crystal; symmetry; case; theory; result
tetragonal K₂NaOBr; P4/mmm; -; MACE-MPA-0 (machine-learned potential); bulk elastic modulus 26 GPa
tetragonal intermetallic Fe₅NiGa₂; I4/mmm; ε_biax = -1% in the (100) plane; DFT (r2SCAN); "density of states N(E) averaged over approximately EF ± 0.2 eV 0.540 states/eV per atom; spin polarisation in the vicinity of the Fermi level -57.20 %; maximum local spin moment 2.672 μB; strain energy 2.715 meV/atom; average of the two in-plane principal stresses (tension taken as positive) -3.863 GPa"